Simulation summary

crystal; method; remark; interatomic distance from tellurium to the carbon atom of the leaving ligand in the reactant [Å]; summed Wiberg-Mayer bond order to the departing ligand; relaxed force constant of the cleaved bond, before cleavage [N/m]; q_Bader(LG), reactant (LG = leaving group) [e]; De to unrelaxed fragments [kJ/mol]
gas-phase reaction TeMe → Te + Me; PBE0-D3(BJ); spin-orbit coupling is treated only roughly; 2.135; 1.03; 219; -0.19; 270